Calculated properties

Q: What does HSE06@PBE give for the (11-20) surface plane of MgCdTe2 (magnesium cadmium telluride) (No. 156) (9.3 Å film)?
A: The electron affinity (EA) is 3.44 eV.

Task: estimate the PBEsol result for In4AlP5 (R3m) (remark: without LO-TO splitting).
Answer: top zone-centre optical mode 430 cm⁻¹

Q: What does PBE give for a substitutional iodine impurity at the tellurium site (I_Te) in a sheet of HfSeTe (25% I) (remark: doubtful)?
A: The work function is 4.29 eV.

Q: What does PBEsol give for the (001) surface of moganite (SiO2) (C2/c) (3.4 Å film)?
A: The electron affinity (EA) is 3.68 eV.
Experimentally, SiO2 (amorphous) has an electron affinity of 0.9 eV (300 K, approximate).

Q: What does PET-OMat-S (machine-learned potential) give for HfVO4 (P21/c)?
A: The bulk modulus is 211 GPa.

Q: What does PBE give for a two-dimensional crystal of BiPb3Sb5Te12?
A: The VBM depth below vacuum is 5.23 eV.

Task: estimate the PBEsol result for CaCo2S4 (calcium cobalt sulfide) (No. 227).
Answer: calculated band gap 0.83 eV

Task: estimate the PW91 result for the (100) surface plane of Ru-Pb compound RuPb2 (No. 136) (6.7 Å film).
Answer: work function 4.01 eV

Q: What does PBEsol give for a neutral Al vacancy (next to 8 Al, 2 Ta, 1 Ti and 1 W) in TiWTa4Al18 (Cmmm) (48-atom cell)?
A: The average nearest-neighbor outward relaxation at the defect site is -0.058 Å and the maximum displacement of a host atom from its unrelaxed position is 0.155 Å.

Task: estimate the LDA result for a substitutional chlorine impurity at the sulfur site (Cl_S) (next to 4 Cd) in ZnCd5S3Se3 (No. 156) (1 in 9).
Answer: energy of substitution 0.55 eV

Q: What does LDA give for Sn2S3Te (No. 26)?
A: The mean density of states in a window of roughly ±0.4 eV centred on E_F is 0.212 states/eV per atom.

Q: What does PET-MAD-S 1.6 (machine-learned potential) give for a substitutional antimony impurity at the tin site (Sb_Sn) (site 1 of 2) in SnSiC2 (No. 156) (1 in 8)?
A: The energy of substitution is 0.32 eV.

Task: estimate the PBE+D3(BJ) result for the (001) surface plane of LiF (lithium fluoride) (4.0 Å film) (remark: doubtful: it includes the strain energy of another functional's geometry).
Answer: surface energy per unit area 0.57 J/m²
Experimentally, LiF (Fm-3m) has a surface energy of 0.34 J/m² (single crystal).

Q: What does optB88-vdW give for a substitutional chlorine impurity at the selenium site (Cl_Se) (site 7 of 7) in Pt5SSe7Te2 (No. 8) (14.3% Cl)?
A: The mean density of states in a window of roughly ±0.4 eV centred on E_F is 0.345 states/eV per atom.

Task: estimate the SevenNet-0 (machine-learned potential) result for the (110) surface of CoRhAl2 (P4/mmm) (10.4 Å film).
Answer: surface energy per unit area 1.97 J/m²

Task: estimate the PBE result for a neutral indium vacancy (V_In) (site 1 of 3) in Al3In3PAs5 (No. 156) (36-atom cell).
Answer: average nearest-neighbor outward relaxation at the defect site -0.130 Å and maximum displacement of a host atom from its unrelaxed position 0.183 Å